Simulation summary

| Compound | Space group | Functional | Remark | Result |
|---|---|---|---|---|
| GaAl3BP5 | R3m | r2SCAN meta-GGA | - | lowest q = 0 optical phonon frequency ν_opt (minus sign if imaginary) 70.65 cm^-1 |
| In2H2I3Br | Fmm2 | r2SCAN meta-GGA | - | effective mass of electrons 0.28 m_0 |
| Y2InGaN4 | Amm2 | HSE06 hybrid DFT | without LO-TO splitting | top zone-centre optical mode 608 cm^-1 |
| TaTiGe2Si2 | C2 | GGA-PBEsol | - | heat of formation -0.5 eV/atom |